First-principles data

compound & symmetry & theory & magnetic moment [Bohr magnetons per atom] & observed \\
\hline
Sr2CePuO6 & No. 14 & r²SCAN+U & 0.4 & - \\
YP2O7 & Pa-3 & r2SCAN & 0.1 & - \\
Li2ScTiS4 & No. 10 & r2SCAN & 0.1 & - \\
RbAmTe2 & No. 166 & r²SCAN+rVV10 & 1.5 & - \\
CaNi3As2 & C2/m & r2SCAN & 0.0 & - \\
CaMn3O6 & No. 36 & r²SCAN+U & 1.1 & - \\
Ti3Mn2Ga & No. 123 & r2SCAN & 0.0 & - \\
K3InNp2O9 & P-3m1 & r2SCAN & 0.0 & - \\
LaNi3Cu & No. 74 & r2SCAN & 0.1 & - \\
Li3FeO4 & No. 13 & r²SCAN+U & 0.0 & - \\
Ti3VN4 & No. 65 & r2SCAN & 0.0 & - \\
V4O5F7 & No. 4 & r²SCAN+U & 0.0 & - \\
Ra2YV3O8 & No. 65 & r²SCAN+U & 0.0 & - \\
Ni15AlSi4 & P4/mmm & r2SCAN & 0.1 & - \\
KCd(CO3)2 & No. 15 & r2SCAN & 0.1 & - \\
La2MnPt3Sb4 & No. 115 & r2SCAN & 0.0 & - \\
KTaVO5 & C2/c & r²SCAN+U & 0.0 & - \\
NaGd2CuS4 & No. 63 & r2SCAN & 0.0 & - \\
FeAlO3 & No. 148 & r²SCAN+U & 0.0 & FeAlO3 (orthorhombic, Pna21): saturation moment per atom = 0.08 μB (powder, approximate, spontaneous magnetization per Fe) \\
Sr5Pd4 & No. 12 & r2SCAN & 0.0 & - \\
Fe6Al5 & No. 12 & r2SCAN & 1.3 & - \\
Li3CaCrN3 & No. 148 & r2SCAN & 0.0 & - \\
Sr2PuHfN4 & P2/m & r2SCAN & 0.5 & - \\
In2CrPuO8 & No. 65 & r²SCAN+U & 0.3 & - \\